defect complex of an oxygen vacancy and an added sulfur atom near the a-HfO2/a-In2O3 heterointerface, 1.0 Å into the a-HfO2 from interface 1 / HISS (remark: one site in one model; a metastable level in HSE06; the same calculation in HSE06 missed its lab check) / transition level above valence band of amorphous In2O3 (+4/+3) 2.10 eV / transition level above valence band of amorphous In2O3 (+3/+2) 0.85 eV / transition level above valence band of amorphous In2O3 (+1/0) 1.04 eV